Simulation summary

elementary step CH3CHC* + * → CH2CHC* + H* on Al3Ti(110) with Al termination | harmonic transition-state theory on rev-vdW-DF2 (remark: this method missed its lab check on barriers) | lg(k_fwd/s⁻¹) at 200 °C 0.9 | lg(k_fwd/s⁻¹) at 300 °C 3.0 | lg(k_fwd/s⁻¹) at 400 °C 4.6 | log10(k_rev/s⁻¹) at 300 °C, per site at unit coverages 5.1